| Formula | Case | Method | Remark | ΔΔE_ads vs. clean surface (positive = weaker binding) [eV] |
|---|---|---|---|---|
| atomic O adsorbed on Mo(110) precovered with 1.7 acac per nm² | 1.75 nm² cell, acac: acetylacetonate | optB88-vdW//rev-vdW-DF2 | the same calculation in rev-vdW-DF2 missed its lab check on clean surfaces; the search may have missed a lower arrangement of the layer; the clean surface's cell may differ in width | -0.06 |
| N₂H₄ adsorbate on Ru(0001) predosed with 1.3 hfac per square nanometre | 1.59 nm² cell, hfac: hexafluoroacetylacetonate | r²SCAN+rVV10//rev-vdW-DF2 | the same calculation in rev-vdW-DF2 missed its lab check on clean surfaces; the clean surface's cell may differ in width | -0.74 |
| IrF₆(ads) on F-precovered Ir(211) with an F areal density of 11.0 × 10^14 cm⁻² | surface cell area 1.09 nm² | rev-vdW-DF2 | this method missed its lab check on clean surfaces; the layer rearranges into a higher form than its reference, and a lower one may exist; an adsorbed state may be short-lived; it binds differently on the clean surface | 2.32 |
| SiH2I adsorbed on Si-terminated tetragonal MoSi2(112) precovered with 3.6 (Cp) per nm² | 1.65 nm² cell | RPBE//rev-vdW-DF2 | the same calculation in rev-vdW-DF2 missed its lab check on clean surfaces; the layer rearranges into a higher form than its reference, and a lower one may exist; the search may have missed a lower arrangement of the layer; the clean surface's cell may differ in width | 1.55 |
| SiHCl₃ adsorbate on the Si-terminated (011) surface of PtSi (axis setting b < a < c) precovered with 17.7 Pt atoms per nm² | surface cell area 1.58 nm² | optB88-vdW//rev-vdW-DF2 | the same calculation in rev-vdW-DF2 missed its lab check on clean surfaces; an adsorbed state may be short-lived; it may split as it lands; it binds differently on the clean surface | -0.24 |
| Al(CH3)3 adsorbed on Al-terminated γ-TiAl(110) precovered with 4.4 N(CH3)2 per nm² | surface cell area 1.37 nm² | RPBE//rev-vdW-DF2 | the same calculation in rev-vdW-DF2 missed its lab check on clean surfaces; an adsorbed state may be short-lived; it may split as it lands; it binds differently on the clean surface | 0.33 |
| COOH* on Rh(111) with C5H5 preadsorbed at 1.9 nm⁻² | surface cell area 1.57 nm² | r²SCAN+rVV10//rev-vdW-DF2 | the same calculation in rev-vdW-DF2 missed its lab check on clean surfaces; the slab's lower magnetic state isn't used; the clean surface's cell may differ in width | -0.11 |
| Si₂Cl₆ adsorbate on Ni/Si-terminated NiSi(111) with a preadsorbed dmap density of 1.9 nm⁻² | 1.54 nm² cell, dmap: 1-dimethylamino-2-propoxide | r²SCAN+rVV10//rev-vdW-DF2 | the same calculation in rev-vdW-DF2 missed its lab check on clean surfaces; the layer has a lower arrangement that the search missed; the clean surface's cell may differ in width | 0.00 |
| SiH₃SiH₂SiH₂ adsorbed on a silicon-terminated Mo₃Si(110) slab precovered with 5.9 iodine atoms per nm² | surface cell area 1.35 nm² | optB88-vdW//rev-vdW-DF2 | the same calculation in rev-vdW-DF2 missed its lab check on clean surfaces; an adsorbate has partly split | 1.92 |
| AlI₃ adsorbed at Al/Ni-terminated NiAl(110) with 1.2 nm⁻² of pre-adsorbed iPr-amd | 1.64 nm² cell, iPr-amd: N,N'-diisopropylacetamidinate | rev-vdW-DF2 | this method missed its lab check on clean surfaces; a bond is so stretched that an adsorbate may be little more than its pieces; an adsorbed state may be short-lived; it may split as it lands; the clean surface's cell may differ in width | 0.19 |
| SiH2Cl2 adsorbed on Si-terminated MnP-type RhSi(011) (axes b < a < c) precovered with 4.4 CH2CHCH2 per nm² | 1.58 nm² cell | rev-vdW-DF2 | this method missed its lab check on clean surfaces; an adsorbed state may be short-lived | 0.10 |
| Co(acac)3 adsorbed on Si-terminated CoSi2(111) precovered with 2.0 N(CH3)2 per nm² | 1.49 nm² cell, acac: acetylacetonate | r²SCAN+rVV10//rev-vdW-DF2 | the same calculation in rev-vdW-DF2 missed its lab check on clean surfaces; it binds differently on the clean surface | 0.23 |
| AlH(CH₃)₂ adsorbed on the CH₂CHCH₂-precovered (3.0 nm⁻²), Al/Rh-terminated RhAl(110) surface | surface cell area 1.01 nm² | rev-vdW-DF2 | this method missed its lab check on clean surfaces; a bond is so stretched that an adsorbate may be little more than its pieces | 0.04 |
| Co(CO)4 adsorbed on Al/Co-terminated CoAl(110) precovered with 14.3 Al per nm² | 0.91 nm² cell | RPBE//rev-vdW-DF2 | the same calculation in rev-vdW-DF2 missed its lab check on clean surfaces; an adsorbed state may be short-lived; it may split as it lands; the clean surface was searched harder than the layer | 0.57 |
| Al(CH₃)₃ adsorbate on the Al termination of RuAl(100) with an existing CO adlayer (11.2 CO nm⁻²) | surface cell area 1.07 nm² | r²SCAN+rVV10//rev-vdW-DF2 | the same calculation in rev-vdW-DF2 missed its lab check on clean surfaces; it may split as it lands; it binds differently on the clean surface | 1.38 |